DFT results

Formula, Symmetry, Functional, Shear modulus [GPa], Young's modulus [GPa]
Sc2InN, #194, r²SCAN, 75, 184
Y2CTe, #194, r²SCAN, 62, 151